compound, symmetry, system, functional, remark, substitution energy [eV]
beta-InSe, -, "Hg_In center, on 1 of 16 sublattice sites", LAK, doubtful: it includes the strain energy of another functional's geometry, 2.00
Hf2Zr2CN3, P3m1, "Sn substituting for Zr (next to 6 N), 1 in 8", LAK, doubtful: it includes the strain energy of another functional's geometry, 6.58
CoNi7, "P-6m2, hexagonal", "Al_Ni center (site 1 of 3), on 1 of 21 sublattice sites", r2SCAN, -, -1.66
ζ′-Au5Sn, -, "Lu_Au center (next to 10 Au and 2 Sn), on 1 of 20 sublattice sites", HSE06, doubtful, -2.08